Simulation summary

Formula & Space group & Method & Electronic dielectric constant & Lowest zone-centre optical mode frequency [cm⁻¹] & Highest optical phonon frequency for q → 0 including the nonanalytic term [cm⁻¹] \\
\hline
orthorhombic GeB2O5 & Pna2_1 & r²SCAN & 2.44 & 62 & 1456 \\
BaS2O7 & C2 & r²SCAN & 2.58 & 19 & 1364 \\